DFT results

ZnSrSb (#12) by DFT (LDA) -> directional harmonic mean hole mass ⟨1/mh*⟩⁻¹ 0.340 m₀, Voigt–Reuss–Hill shear modulus 19.33 GPa, Young's modulus E in the Hill approximation 51.67 GPa, Poisson's ratio (Voigt–Reuss–Hill average) 0.336, polycrystalline P-wave velocity 3.743 km s⁻¹
CdPb3Se2STe (Cm) by DFT (LDA) (remark: doubtful) -> directional harmonic mean hole mass ⟨1/mh*⟩⁻¹ 0.641 m₀
magnesium iron hydride (#225) by LDA (VWN) (remark: doubtful) -> directional harmonic mean hole mass ⟨1/mh*⟩⁻¹ 6.816 m₀
ZnSn2Pb2Te5 (#156) by DFT (LDA) -> directional harmonic mean hole mass ⟨1/mh*⟩⁻¹ 0.275 m₀